| Compound | Space group | System | Theory | Remark | Result |
|---|---|---|---|---|---|
| ScPt2In | Fm-3m | (110) surface, 6.9 Å film | BLYP | doubtful | density of states within about 0.2 eV of the Fermi level 0.587 states/eV per atom |
| NbWMo2 | Immm | (100) surface, 6.3 Å film | HSE06 hybrid DFT | - | density of states within about 0.2 eV of the Fermi level 0.653 states/eV per atom |
| SrAuP | I41md | - | DFT (PBEsol) | - | density of states within about 0.2 eV of the Fermi level 0.281 states/eV per atom; shear modulus (Hill average) 36.82 GPa; Young's modulus (Hill average) 95.00 GPa; elastic constant C11 123.9 GPa; elastic constant C12 35.20 GPa; elastic constant C13 53.22 GPa |
| ZrTiPt$_2$Si$_2$ (010) | No. 26 | thickness t = 7.4 Å | HSE06 hybrid DFT | - | density of states within about 0.2 eV of the Fermi level 0.500 states/eV per atom |
| Co$_2$NiAl$_5$ (100) | No. 107 | thickness t = 4.0 Å | r2SCAN meta-GGA | - | density of states within about 0.2 eV of the Fermi level 0.607 states/eV per atom |
| Z-phase TaCrN (101) | No. 129 | thickness t = 11.1 Å | r2SCAN meta-GGA | - | density of states within about 0.2 eV of the Fermi level 0.459 states/eV per atom |
| Rh$_2$CuAl (110) | No. 225 | thickness t = 4.2 Å | r2SCAN meta-GGA | doubtful | density of states within about 0.2 eV of the Fermi level 1.009 states/eV per atom |
| Ta$_2$WO$_6$ (001) | No. 136 | thickness t = 16.9 Å | HSE06 hybrid DFT | - | density of states within about 0.2 eV of the Fermi level 0.233 states/eV per atom |
| Fe$_4$Co$_3$Pd (110) | No. 141 | thickness t = 6.1 Å | DFT (PBEsol) | - | density of states within about 0.2 eV of the Fermi level 0.716 states/eV per atom; spin polarisation near the Fermi level -58.72 %; largest spin moment on one atom 3.007 μB |
| Nb$_5$Te$_4$ (110) | No. 87 | thickness t = 7.3 Å | r2SCAN meta-GGA | - | density of states within about 0.2 eV of the Fermi level 0.510 states/eV per atom |
| MgYAuAg | F-43m | - | r2SCAN meta-GGA | - | density of states within about 0.2 eV of the Fermi level 0.585 states/eV per atom; mean Fermi velocity 6.297 10⁵ m/s; shear modulus (Hill average) 18.62 GPa; Young's modulus (Hill average) 51.94 GPa; elastic constant C11 107.7 GPa; elastic constant C12 69.31 GPa |
| Zr2WVC4 | - | (11-20) film, about 8 Å thick, with Nb for the outermost Zr | DFT (PBEsol) | doubtful: the cells may differ in a second way, such as a distortion that only some of them made, so their differences needn't come from the stated change | density of states within about 0.2 eV of the Fermi level 0.528 states/eV per atom |
| GaAl$_2$PAs$_2$ (001) | No. 71 | thickness t = 11.3 Å | DFT (PBEsol) | - | density of states within about 0.2 eV of the Fermi level 0.306 states/eV per atom |
| Ti$_2$CoGa (110) | No. 123 | thickness t = 9.8 Å | DFT (PBEsol) | - | density of states within about 0.2 eV of the Fermi level 1.065 states/eV per atom |
| YCo$_2$Ge$_2$ (100) | No. 129 | thickness t = 6.0 Å | HSE06 hybrid DFT | - | density of states within about 0.2 eV of the Fermi level 0.312 states/eV per atom |
| Sr$_2$AgZn (010) | No. 38 | thickness t = 9.1 Å | r2SCAN meta-GGA | - | density of states within about 0.2 eV of the Fermi level 0.686 states/eV per atom |
| YbNi4P2 | P42/mnm | (001) surface, 3.5 Å film | DFT (PBEsol) | - | density of states within about 0.2 eV of the Fermi level 1.654 states/eV per atom |
| SrPdIn (001) | No. 62 | thickness t = 4.2 Å | vdW-DF-cx | doubtful | density of states within about 0.2 eV of the Fermi level 0.667 states/eV per atom |
| HfNbCSn | - | (10-10) film, about 8 Å thick, with Pb for the outermost Sn | r2SCAN meta-GGA | - | density of states within about 0.2 eV of the Fermi level 0.651 states/eV per atom |
| Heusler TiPd$_2$Sn | No. 225 | - | r2SCAN meta-GGA | - | density of states within about 0.2 eV of the Fermi level 0.579 states/eV per atom; mean Fermi velocity 3.711 10⁵ m/s |
| YScAs (100) | No. 129 | thickness t = 4.1 Å | MS-PBEl | - | density of states within about 0.2 eV of the Fermi level 1.265 states/eV per atom |
| WRh3Al2 | P4/mmm | - | HSE06 hybrid DFT | - | density of states within about 0.2 eV of the Fermi level 0.181 states/eV per atom |
| LaScRhSi$_2$ (100) | No. 119 | thickness t = 8.3 Å | vdW-DF | - | density of states within about 0.2 eV of the Fermi level 0.750 states/eV per atom |
| Ca$_2$AgCu$_2$ (010) | No. 15 | thickness t = 11.1 Å | DFT (PBEsol) | - | density of states within about 0.2 eV of the Fermi level 0.519 states/eV per atom |